Calculated properties

Ni2AlB2 (Cmmm) / MACE-MPA-0 (machine-learned potential) / G_VRH: 62.52 GPa / isotropic Young's modulus in the Voigt–Reuss–Hill (VRH) scheme: 169.0 GPa / isotropic Poisson ratio (VRH): 0.351 / polycrystalline longitudinal sound velocity: 6.773 km/s / S-wave velocity of the polycrystalline material: 3.243 km/s / ΘD (elastic): 516.8 K
CSe₂ (P4₂/mnm, tetragonal), at a pressure of 0.5 GPa / r2SCAN+D3(BJ) / G_VRH: 2.90 GPa / isotropic Young's modulus in the Voigt–Reuss–Hill (VRH) scheme: 7.83 GPa / single-crystal elastic constant C11: 9.44 GPa / single-crystal elastic constant C12: 7.82 GPa / single-crystal elastic constant C13: 8.03 GPa
BaTiP2 (Cmcm) / AM05 / formation energy from the elements: -1.06 eV per atom
Rb₂ScRuO₆ (Fm-3m, cubic) / MS0 / electronic DOS in a window of about ±0.2 eV centered on the Fermi energy: 0.458 states/eV per atom
Ni₂AuCu₆Sn₃ (Imm2, orthorhombic), at a pressure of 20 GPa / WC / electronic DOS in a window of about ±0.4 eV centered on the Fermi energy: 0.369 states/eV per atom
Sn5SSe3Te (I4mm), at 0.5 GPa / DFT-PBEsol / mean atomic volume: 26.7 Å³/atom
NiAuSn4 (P4/mmm) / DFT-PBEsol / mean atomic volume: 22.3 Å³/atom
Mn2Fe3Zn3 (Pmmm) / DFT-r2SCAN / mean atomic volume: 12.9 Å³/atom
YSc₂GaN₄ (Pmmm, orthorhombic) / DFT-r2SCAN / mean atomic volume: 11.8 Å³/atom
Ta₂NbMo₃ (P4/mmm, tetragonal) / DFT (LDA) / electronic DOS in a window of about ±0.4 eV centered on the Fermi energy: 0.751 states/eV per atom
Hf₄Pd₂AgAu₅ (I4mm, tetragonal), I4mm ordered phase, 10% dissimilar pairs / DFT-HSE06 / calculated electronic band gap: 0.00 eV
Hf₃FeIr₂ (P4/mmm, tetragonal), -2.4% biaxial strain parallel to (001) / DFT-r2SCAN (remark: doubtful) / electronic DOS in a window of about ±0.2 eV centered on the Fermi energy: 0.600 states/eV per atom